DFT results

NiSe (R3m); r2SCAN (remark: doubtful: it includes the strain energy of another functional's geometry); formation energy from the elements: -0.3 eV per atom [lab value: NiSe (phase not stated): formation enthalpy -74.9 kJ/mol (298 K)]
Pr4CoIn6Ga6 (Im-3m, no. 229); PBE; unit-cell parameter a: 9.188 angstrom
MoW2O9 (Cmmm, no. 65), uniaxial [001] strain of +1.5%; r2SCAN+rVV10; strain energy per atom: 5.862 meV per atom; applied uniaxial stress (σ > 0 for tension): 8.246 GPa
WMoTe4, sheet, +2% uniaxial strain along a shortest lattice vector, other dimensions held; r2SCAN (remark: doubtful: so small a gap may close between the k-points); calculated E_gap: 0.1 eV
In5NAs4 (R3m, no. 160); PBEsol; electronic density of states near the Fermi level (within about 0.2 eV): 0.097 states/eV per atom
RhIrO4 (Cmmm, no. 65), +1.12% [100]/[001] shear strain; PBE; electronic density of states near the Fermi level (within about 0.2 eV): 0.544 states/eV per atom; strain energy per atom: 0.501 meV per atom; stress in shear: 1.322 GPa
CaMnO3 (R-3); PBEsol; mass density: 4.190 g/cm^3; mean nearest-neighbour distance: 1.968 angstrom; unit-cell parameter a: 5.143 angstrom; unit-cell parameter c: 14.85 angstrom; ⟨d⟩ from the Ca site to its 6 NNs: 2.336 angstrom
In3PNSb (Imm2, no. 44); PBE+D4; electronic density of states near the Fermi level (within about 0.2 eV): 0.239 states/eV per atom
ordered In0.5Al0.5N (R-3m, no. 166); PBEsol; unit-cell parameter a: 3.076 angstrom; unit-cell parameter c: 15.27 angstrom; mass density: 6.762 g/cm^3; mean nearest-neighbour distance: 2.139 angstrom
MoAg (Cmme, no. 67); EAM (force field); volume: 17 A^3/atom
ordered AlSe0.5S0.5, 2D slab, under an in-plane biaxial strain of +2%; HSE06@PBE; calculated minimum direct energy gap: 3.475 eV
zinc-blende Si0.5Ge0.5; PBEsol; formation energy from the elements: 0.0 eV per atom